Calculated properties

We ran vdW-DF3-opt2 on W substituting for Ta (site 1 of 2) in Ta4SnC2As (P-6m2) (1 in 16) and found that its density of electronic states g(E) within roughly 0.4 eV on either side of the Fermi level is 0.398 states/eV per atom.
When GaAl2N2As (P1, No. 1) is calculated with SCAN, the density of electronic states g(E) within roughly 0.4 eV on either side of the Fermi level is 0.055 states/eV per atom.
When Cu9Zn2Ge (P4/mmm, No. 123) is calculated with vdW-DF3-opt2, the density of electronic states g(E) within roughly 0.4 eV on either side of the Fermi level is 0.292 states/eV per atom.
When a Si substitutional on Ge (site 1 of 2) in Ti2Ge (P31m, No. 157) (1 in 9) is calculated with GGA-PBEsol, the density of electronic states g(E) within roughly 0.4 eV on either side of the Fermi level is 0.716 states/eV per atom.
When a Cd substitutional on Ag in PtAg3 (Pm-3m, No. 221) (1 in 24) is calculated with HSE06 (remark: doubtful: the k-mesh, or the interpolation on it, may be too coarse), the density of electronic states g(E) within roughly 0.4 eV on either side of the Fermi level is 0.207 states/eV per atom.
When a Mn substitutional on Cu (site 1 of 2) in famatinite Cu3SbS4 (1 in 12) is calculated with r2SCAN+rVV10, the density of electronic states g(E) within roughly 0.4 eV on either side of the Fermi level is 0.267 states/eV per atom, the spin polarization around the Fermi energy is -4.26 %, the total magnetization of the cell is 4.534 μ_B and the largest atomic spin magnetic moment is 4.179 μ_B.
We ran r²SCAN on LaPt2B2C (I4/mmm, No. 139) and found that its density of electronic states g(E) within roughly 0.4 eV on either side of the Fermi level is 0.343 states/eV per atom.
When V11Co (Immm, No. 71) is calculated with EV93, the density of electronic states g(E) within roughly 0.4 eV on either side of the Fermi level is 1.297 states/eV per atom.
When N substituting for B in Nb3B2 (P4/mbm) (1 in 12) is calculated with HSE06, the density of electronic states g(E) within roughly 0.4 eV on either side of the Fermi level is 0.226 states/eV per atom.
We ran GGA-PBEsol on Zn substituting for Fe in FeAl3Si2 (Pbcn) (1 in 4) and found that its density of electronic states g(E) within roughly 0.4 eV on either side of the Fermi level is 0.297 states/eV per atom.
We ran HSE06 on La2Ir2Cu (C2/m, No. 12) and found that its density of electronic states g(E) within roughly 0.4 eV on either side of the Fermi level is 0.455 states/eV per atom.
We ran rev-vdW-DF2 on Au substituting for Pd (site 1 of 3) in Sr2Pd4ZnP3 (C222) (1 in 12) and found that its density of electronic states g(E) within roughly 0.4 eV on either side of the Fermi level is 0.465 states/eV per atom.
When a Sb substitutional on Ge in GaGe2Bi (I-42d, No. 122) (1 in 16) is calculated with HISS, the density of electronic states g(E) within roughly 0.4 eV on either side of the Fermi level is 0.163 states/eV per atom.
When Ba2Ag3ZnAl4 (P-4m2, No. 115) is calculated with HSE06, the density of electronic states g(E) within roughly 0.4 eV on either side of the Fermi level is 0.527 states/eV per atom.
We ran LDA on MgIn9Ga2 (P4/mmm, No. 123) and found that its density of electronic states g(E) within roughly 0.4 eV on either side of the Fermi level is 0.425 states/eV per atom.
We ran BEEF-vdW on Zr2PbC (P63/mmc) and found that its density of electronic states g(E) within roughly 0.4 eV on either side of the Fermi level is 0.437 states/eV per atom.